{"formula": "fluorinated α-Al2O3 (0001) surface with an F coverage of 15.3 nm⁻²", "case": "reaction Al(CH3COO)2* + F* + CH3COOH(g) → Al(CH3COO)3* + HF(g) at a top Al atom (originally bonded to 3 O and 3 F), simulation cell with a 1.37 nm² cross-section parallel to the surface", "xc": "ωB97M-V//r2SCAN+rVV10", "remark": "not checked against measurements", "ΔE_rxn for the ligand-uptake step [eV]": -0.20}
{"formula": "fivefold-coordinated site on FeF3(01-12)", "case": "reaction Fe(acac)2* + F* + Hacac(g) → Fe(acac)3* + HF(g) at a top Fe atom (originally bonded to 5 F), simulation cell with a 1.33 nm² cross-section parallel to the surface", "xc": "RPBE//r2SCAN+rVV10", "remark": "not checked against measurements; a state may be metastable; crowded by its periodic images", "ΔE_rxn for the ligand-uptake step [eV]": 2.85}
{"formula": "amorphous ZrF4", "case": "reaction Zr(C2H5)* + F* + C2H6(g) → Zr(C2H5)2* + HF(g) at a top Zr atom (originally bonded to 6 F), 1.39 nm² cell", "xc": "HSE06-D3(BJ)//r2SCAN+rVV10", "remark": "not checked against measurements; one site of one small amorphous model", "ΔE_rxn for the ligand-uptake step [eV]": 2.46}
{"formula": "α-phase AlF3(11-20)", "case": "reaction Al* + F* + SiI4(g) → AlI* + SiFI3(g) at a top Al atom (originally bonded to 5 F), simulation cell with a 1.39 nm² cross-section parallel to the surface", "xc": "HSE06-D3(BJ)//r2SCAN+rVV10", "remark": "not checked against measurements", "ΔE_rxn for the ligand-uptake step [eV]": -0.19}
{"formula": "(0001) surface of GaN with an F : top-Ga ratio of 3 : 4", "case": "reaction Ga* + F* + HBr(g) → GaBr* + HF(g) at a top Ga atom (originally bonded to 3 N and 3 F), simulation cell with a 1.40 nm² cross-section parallel to the surface", "xc": "rev-vdW-DF2//r2SCAN+rVV10", "remark": "not checked against measurements; the polar slab has an unscreened field", "ΔE_rxn for the ligand-uptake step [eV]": -0.70}
{"formula": "fluorinated monoclinic ZrO2(-111) surface at a F coverage of 18.0 nm⁻²", "case": "reaction Zr(OCH3)* + F* + CH3OH(g) → Zr(OCH3)2* + HF(g) at a top Zr atom (originally bonded to 6 F; already out on the surface, 6.4 Å from its lattice site), rebuilt surface, 1.33 nm² simulation cell", "xc": "rev-vdW-DF2//r2SCAN+rVV10", "remark": "not checked against measurements; includes a rearrangement of the surface; the surface has many rebuilt forms, and lower ones may exist; the surface is metastable, as it has a lower form", "ΔE_rxn for the ligand-uptake step [eV]": -0.03}
{"formula": "fivefold-coordinated site on ScF3(100)", "case": "reaction Sc* + F* + CH3SH(g) → Sc(SCH3)* + HF(g) at a top Sc atom (originally bonded to 5 F), simulation cell with a 1.62 nm² cross-section parallel to the surface", "xc": "RPBE//r2SCAN+rVV10", "remark": "not checked against measurements; includes a rearrangement of the surface", "ΔE_rxn for the ligand-uptake step [eV]": 0.96}
{"formula": "SnF4(001) facet", "case": "reaction SnI2* + F* + HI(g) → SnI3* + HF(g) at a top Sn atom (originally bonded to 6 F), simulation cell with a 1.65 nm² cross-section parallel to the surface", "xc": "RPBE//r2SCAN+rVV10", "remark": "not checked against measurements; a state may be metastable", "ΔE_rxn for the ligand-uptake step [eV]": -0.48}